DFT results

* CsAlSe2 (space group Ama2, No. 40): DFT (r2SCAN) conduction-band effective mass 0.33 m_e
* PdPtF8 (space group Imm2): SCAN+rVV10 conduction-band effective mass 2.64 m_e
* NaTaOCl4 (space group C2/m, No. 12): r2SCAN+D3(BJ) conduction-band effective mass 1.21 m_e
* Cu4Zn2SiGeS8 (space group Amm2): HLE16 conduction-band effective mass 0.43 m_e
* TiCl2 (space group R3m), sheet, 2 layers: DFT-LDA conduction-band effective mass 1.46 m_e
* MgGa2SnN4 (space group Pmm2, No. 25): DFT (PBEsol) conduction-band effective mass 0.11 m_e
* Ag2Cd3HgAl2S8 (space group Pm, No. 6): DFT (r2SCAN) conduction-band effective mass 0.20 m_e
* Pb3SnO6 (space group R-3, No. 148): r2SCAN+rVV10 conduction-band effective mass 1.76 m_e